Q: What does rev-vdW-DF2 give for N loss from adsorbed NHN to give NH* and N* on β-Mo2N(001) with Mo/N termination?
A: The transition-state N–N bond length for the bond being broken is 2.03 Å, the transition-state imaginary-mode wavenumber with immobile slab atoms, sign dropped is 508 cm-1, the total net Bader charge of the adsorbed species in the TS geometry is -1.50 e and the ZPE difference between transition state and initial state is -0.08 eV.